Q: What does DFT (PBE) give for β-Si3N4 (P63 starting geometry) (remark: doubtful: it includes the strain energy of another functional's geometry)?
A: The energy difference ΔE with respect to the P63/m phase is -0.66 meV/atom.

Q: What does DFT (PBE) give for Ge3N4 (I-43d, No. 220)?
A: The energy difference ΔE with respect to the P63/m phase is 58.36 meV/atom.